{"formula": "amorphous Al2O3 surface with an OH density of 7.2 nm⁻²", "case": "reaction O-H* + Ru(EtCp)2 → O-Ru(EtCp)* + EtCpH (Ru(EtCp)2 = bis(ethylcyclopentadienyl)ruthenium) at a full inhibitor layer of acetylacetone (enol) (bound by Hacac + OH* → C5H7O2* + H2O; 3.6 per nm²), less one molecule per cell,, supercell area of 1.11 nm²", "xc": "HSE06-D3(BJ)//r2SCAN+rVV10", "remark": "not checked against measurements; one patch of a glass that a learned potential made; the separated products may be too high; the slab has a lower form", "net reaction energy with reactants and products at infinite separation [eV]": 2.79}
{"formula": "bare TiN(100) slab", "case": "reaction [C2H3O2]* + Zr(NMe2)4 → NMe2* + [C2H3O2]Zr(NMe2)3* (Zr(NMe2)4 = tetrakis(dimethylamido)zirconium) at a full inhibitor layer of acetic acid (bound by AcOH → C2H3O2* + ½ H2; 5.6 per nm²), less one molecule per cell,, 1.78 nm² supercell, gas pressure 10 Pa", "xc": "transition-state theory on rev-vdW-DF2//r2SCAN+rVV10", "remark": "not checked against measurements; from a constrained structure, not a true saddle; its electronic state is in doubt; the top may be a constrained point on the way into the layer; with estimated vibrations", "Arrhenius E_a of the reaction from the adsorbed state at 250 °C [eV]": 0.69, "decadic logarithm of the rate coefficient in s⁻¹ for reaction out of the adsorbed state at 250 °C": 0.8, "lg(r_f / s⁻¹) per site, reverse reaction excluded, T = 250 °C": -5.6}
{"formula": "Σ9 (114)[1-10] symmetric tilt grain boundary in diamond-cubic C", "xc": "PBEsol", "remark": "from thin grains and few k-points, so it can be tenths of an eV off; a lower structure may exist; the cell has a built-in field", "E_HO − E_VBM(bulk) [eV]": -0.42, "lowest empty level relative to the bottom of the bulk conduction band [eV]": -0.38}
{"formula": "cobalt", "sg": "P63/mmc", "case": "freestanding (0001) thin film (t = 0.99 nm), number of atomic layers: 5, T: 300 K, transport axis: [11-20]", "xc": "r2SCAN on rescaled PBEsol geometries", "remark": "not checked against measurements; a lower magnetic state may have been missed", "conductance per unit width in the ballistic limit (Fermi energy shifted by -0.2 eV) [G₀/nm]": 13.7, "conductance per unit width in the ballistic limit (Fermi energy shifted by -0.1 eV) [G₀/nm]": 15.0, "conductance per unit width in the ballistic limit (Fermi energy shifted by +0.1 eV) [G₀/nm]": 15.2, "conductance per unit width in the ballistic limit (Fermi energy shifted by +0.2 eV) [G₀/nm]": 14.8}
{"formula": "Co at the Σ5 (210)[001] symmetric tilt grain boundary in fcc Ir", "case": "substituting for Ir, 3.03 solute atoms per nm²", "xc": "PBEsol + Landauer transport", "remark": "the same calculation in r2SCAN missed its lab check on pure metals' clean boundaries; what a magnetic solute adds depends strongly on the functional; may not be converged", "RA_↑ [fΩ m²]": 1.18, "specific resistance for spin-down electrons [fΩ m²]": 1.03}
{"formula": "CdTe", "sg": "F-43m", "case": "inclusion of four hexagonally stacked layers on (111), both faces together, repeated every 61 Å", "xc": "TASK on r2SCAN geometries", "remark": "not checked against measurements; a shift away from the gap comes only from the repetition", "calculated band-gap shrinkage [eV]": -0.005, "ΔE_v relative to the perfect crystal [eV]": 0.007, "conduction-band-edge shift with respect to the defect-free crystal, ΔE_CBM [eV]": 0.013}
{"formula": "low-density a-InGaZnO4 model with ρ = 5.24 g·cm⁻³", "case": "O atom (bonded to 2 Ga and 1 Zn at 1.82 to 2.01 Å), pristine, quenched model 6", "xc": "r2SCAN", "remark": "such values missed their lab check; a learned potential made the glass", "nuclear quadrupole coupling constant C_Q of ¹⁷O [MHz]": 4.25, "asymmetry parameter of the nuclear quadrupole interaction": 0.42}
{"formula": "zinc-blende boron phosphide", "sg": "F-43m", "case": "N at an interstitial site, defect charge +1, conc. 1E20 cm-3, temp. 300 K, relaxation-time approx., w/o free-carrier scattering", "xc": "PBEsol (partly with r2SCAN force constants) + T-matrix and Boltzmann transport", "remark": "the same calculation in r2SCAN missed its lab check on dopants that give free carriers; from a small supercell, whose images affect the defect strongly", "frequency below which phonons carry 50% of the heat [THz]": 3.0, "phonon mean-free-path threshold below which 50% of heat conduction occurs [nm]": 740}
{"formula": "niobium diboride", "sg": "P6/mmm", "case": "diffusion of interstitial Ru", "xc": "r2SCAN", "magnetic moment of Ru in the lowest-energy state [Bohr magnetons]": 0.0, "relaxation volume in the lowest-energy state [Å3]": 23.5, "nearest ruthenium-boron separation in the lowest-energy state [Å]": 1.99}
{"formula": "In2O3 (Ia-3) doped with chlorine to 9.5×10²⁰ cm⁻³ (2.08% of the oxygen sites)", "case": "periodically repeated neutral dopants, lattice constants fixed at the undoped r2SCAN values, no SOC", "xc": "LAK on r2SCAN geometries", "remark": "the same calculation in HSE06 missed its lab check", "calculated ΔE_g on doping (host-like band edges) [eV]": 0.033}
{"formula": "diamond cubic silicon", "sg": "Fd-3m", "case": "pair made of Au at a substitutional site and C at an interstitial site, charge -2, spin 1/2, about Cs symmetry, nucleus: Si with 1 C at 1.82 Å, 3 Si at 2.34 to 2.49 Å and 1 Au at 2.52 Å, 1.82 Å from the atom with the most spin", "xc": "PBEsol on HSE06 geometries", "remark": "another electronic state than HSE06's; the isotropic part lacks core polarization", "²⁹Si a_iso [MHz]": 5.49, "anisotropic part b of the silicon-29 hyperfine interaction (where A∥ = a + 2b) [MHz]": -0.07}
{"formula": "amorphous SiO2 surface with an OH density of 4.1 nm⁻²", "case": "reaction O-H* + WCl5 → O-WCl4* + HCl at a full inhibitor layer of acetic acid (bound by AcOH + OH* → C2H3O2* + H2O; 3.4 per nm²), supercell area of 1.45 nm²", "xc": "optB88-vdW//r2SCAN+rVV10", "remark": "not checked against measurements; one patch of a glass that a learned potential made; the slab has a lower form", "ΔE‡ relative to the separated reactants [eV]": 1.26, "activation barrier from the adsorbed state [eV]": 2.59, "transition-state energy difference between the inhibited and uninhibited surfaces (inhibited − uninhibited, each at its best site) [eV]": 1.80, "ΔE, separated reactants → adsorbed products [eV]": 1.01, "net reaction energy with reactants and products at infinite separation [eV]": -0.20}
{"formula": "clean AlN(10-10)", "case": "band of the N-H stretch of weakly hydrogen-bonded NH2 bonded to Al and N (one mode per cell) at the reacting site after the step N2H4(g) → N2H3* + H* (at two bonded surface atoms (bare Al and bare N)), simulation cell of 1.2 nm²", "xc": "PBEsol", "remark": "not checked against measurements; the product may have lower forms; rough, from few k-points", "in-plane IR intensity per cell (x + y) [km/mol]": 390}
{"formula": "otherwise hydrogen-covered 4H-SiC(0001)", "case": "reaction NH3(g) → NH2* + H* (dissociative adsorption) at two neighbouring top atoms (bare Si and bare Si), surface supercell of 0.98 nm²", "xc": "ωB97M-V//r2SCAN+rVV10", "remark": "r2SCAN+rVV10 missed its lab check on barriers; a spin crossing wasn't calculated; its electronic state is in doubt", "ΔE_TS with reactants at infinite separation as reference [eV]": -1.95}
{"formula": "LuPdAl", "sg": "P-62m", "case": "(0001) top surface, current in that plane and perpendicular to [11-20], single crystal with fully diffuse surfaces", "xc": "PBEsol + a Boltzmann size-effect model", "remark": "not checked against measurements; its bulk resistivity comes from a calculation that missed its lab check; the lattice has imaginary phonons at 295 K in one or more functionals", "resistivity at 295 K for a film thickness of 5 nm [μΩ-cm]": 50.5, "resistivity at 295 K for a film thickness of 10 nm [μΩ-cm]": 45.1, "resistivity at 295 K for a film thickness of 20 nm [μΩ-cm]": 41.9}
{"formula": "wurtzite gallium nitride", "case": "pair made of a Ge-for-Ga substitution and an O-for-N substitution, ground-state structure at each charge state q", "xc": "r2SCAN", "remark": "the pair may not be bound; not checked against measurements", "min eig(P_ij), elastic dipole tensor, q = +2, E_F − E_VBM = 0 (positive for expansion) [eV]": -2.1, "middle principal elastic dipole moment at charge +2, Fermi level at VBM (sign convention: positive expands the crystal) [eV]": 4.3, "P_max(q = +2, E_F = E_VBM), largest eigenvalue of the elastic dipole tensor (positive = expansion) [eV]": 4.3}
{"formula": "the reaction CH3C(CH3)NCH* → CH3C(CH2)NCH* + H* on Si-terminated CoSi2(111)", "xc": "optB88-vdW//rev-vdW-DF2", "remark": "not checked against measurements", "surface reaction energy ΔE, each adsorbate in its own cell [eV]": 0.38}
{"formula": "Al(CH3CH(CH2)CH3)2I* → Al(CH3CH(CH2)CH3)2* + I* on the Al-terminated θ-CuAl2(001) surface", "xc": "optB88-vdW//rev-vdW-DF2", "remark": "the same calculation in rev-vdW-DF2 missed its lab check; the top lies below the separated reactants or products", "activation energy from the adsorbed reactant [eV]": 0.11, "E_TS − E(gas-phase reactant) [eV]": -1.71}
{"formula": "*CH2CH → *C2H2 + *H over Ru(10-11)", "xc": "harmonic transition-state theory on optB88-vdW//rev-vdW-DF2", "remark": "the same calculation in rev-vdW-DF2 missed its lab check on barriers", "log10 of the forward rate coefficient in s⁻¹ at 200 °C": 12.8, "log10 of the forward rate coefficient in s⁻¹ at 300 °C": 12.8, "log10 of the forward rate coefficient in s⁻¹ at 400 °C": 12.9, "base-10 logarithm of the per-site reverse rate constant in s⁻¹ at 300 °C and unit coverages": 7.1}
{"formula": "aqueous-phase reaction between NH3 and Si(NH2)3(NHSiH3) forming SiH3(NH2) and Si(NH2)4", "case": "1 M undissociated species in pure water, implicit solvent only", "xc": "PBE0-D3(BJ)/SMD//B3LYP-D4", "remark": "checked against only a few measurements", "change in Gibbs energy on reaction at 25 °C [kJ mol⁻¹]": 12.2}
{"formula": "Y–O bond cleavage in YCl2(H2O)-OY(OH)2(H2O) (a cluster model of Y2O3) by HF in aqueous solution", "case": "pathway with the entering group first bound to the metal, at 1 M etchant with 3 more explicit waters", "xc": "LC-ωPBE-D3(BJ)/SMD//B3LYP-D4", "remark": "this method missed its lab check; includes the metal's uptake of water; the metal may hold too few waters; forms with a further bridge, which can be much lower, were left out", "G(product complex) − G(separated reactants) at 25 °C [kJ mol⁻¹]": -93.4}
{"formula": "BCl3 as a crystalline solid", "case": "molecular crystal in the P63/m structure, primitive cell of 2 formula units", "xc": "rev-vdW-DF2", "remark": "this method missed its lab check on differences between like compounds", "change in zero-point vibrational energy (ZPVE) upon sublimation [kJ mol⁻¹]": -1.8}
{"formula": "ordered Hf0.5Zr0.5O2", "sg": "Pc", "case": "Ti-for-Hf substitution, polar orthorhombic phase, Hf and Zr in alternate (001) planes, charge +2, spin 1, about C1 symmetry, nucleus: Zr with 7 O at 2.10 to 2.23 Å, 2.19 Å from the atom with the most spin", "xc": "r2SCAN on HSE06 geometries", "remark": "a lower, rearranged state exists", "site spin magnetisation (Voronoi-cell integration) [electrons]": -0.014}
{"formula": "gas-phase dissociative electron attachment e⁻ + PMe2(NHMe) → PMe(NHMe) + CH3⁻", "xc": "PBE0-D3(BJ)//ωB97X-D3(BJ)", "remark": "not checked against measurements", "thermochemical reaction threshold ΔE(0 K) [eV]": 2.91}
{"formula": "gas-phase reaction CO2 → CO + O", "xc": "a collision-limit estimate on PBE0-D3(BJ) with Lindemann falloff", "remark": "not checked against measurements; the products need a change of spin", "log k upper limit (base 10, k in s⁻¹) at 300 °C and 100 Pa N2": -39.8}
{"formula": "chlorine incorporated in place of oxygen in an amorphous oxide of In, Ga and Zn in the atomic ratio 1:3:6", "case": "O site with d(O–Ga) = 1.83 Å and d(O–Zn) = 1.94, 1.94, 2.40 Å in the defect-free cell", "xc": "DD-PBE0", "remark": "a learned potential made the glass; not checked against measurements; one site in one model; includes a lasting rearrangement of the glass", "trap depth E_c − E_t (+/-) [eV]": -0.26}
{"formula": "transition state in the aqueous cleavage of the Si-N bond of Si(NH2)-NH at a corner of the cage Si4(NH)6, whose other corners bear H (a cluster model of silicon nitride) by H3PO4", "case": "3 further explicit waters, etchant at 1 mol/L, direct path with no adduct; at this point: Si-O forms and Si-N breaks", "xc": "B3LYP-D4/C-PCM", "distance between the central Si and the leaving N [Å]": 1.917, "unsigned wavenumber of the imaginary mode [cm-1]": 74, "forming Si–O bond distance [Å]": 2.502, "∠(forming bond, bond to LG) [degrees]": 176}
{"formula": "gaseous CoMe(CO)4⁺", "case": "doublet, cation of: tetracarbonyl(methyl)cobalt", "xc": "ωB97X-D3(BJ)", "zero-point energy [eV]": 1.891}
{"formula": "ZnF2 (bulk)", "sg": "P42/mnm", "case": "etch reaction ZnF2(s) + 2 Hacac(g) → Zn(acac)2(g) + 2 HF(g)", "xc": "HSE06-D3(BJ)//r2SCAN+rVV10", "remark": "only r2SCAN+rVV10 has a lab check's verdict", "net reaction energy per atom removed [eV]": 1.48}
{"formula": "gas-phase dissociation ZnCl(Me-amd)⁻ → Zn(Me-amd)⁻ (rearranged) + Cl", "case": "Me-amd: N,N'-dimethylacetamidinato", "xc": "ωB97M-V//ωB97X-D3(BJ)", "remark": "not checked against measurements", "fragmentation energy at 0 K [eV]": 3.42}
{"formula": "(Zn, Si)-codoped AlN in the rocksalt structure (8.33% and 8.33% of cation sites, respectively)", "case": "stress-free, Al40Zn4Si4N48 SQS supercell, one configuration", "xc": "PBEsol", "remark": "the same calculation in HSE06 missed its lab check", "calculated energy band gap (counting any defect levels) [eV]": 3.3}
{"formula": "fragmentation of adsorbed Ti(CH2)(CH3) into Ti(CH3) and CH2 adspecies on Si-terminated TiSi2(111), Strukturbericht C54", "xc": "harmonic transition-state theory on rev-vdW-DF2", "remark": "this method missed its lab check on barriers", "log10 of the forward rate coefficient in s⁻¹ at 200 °C": 7.5, "log10 of the forward rate coefficient in s⁻¹ at 300 °C": 8.6, "log10 of the forward rate coefficient in s⁻¹ at 400 °C": 9.4, "base-10 logarithm of the per-site reverse rate constant in s⁻¹ at 300 °C and unit coverages": 7.8}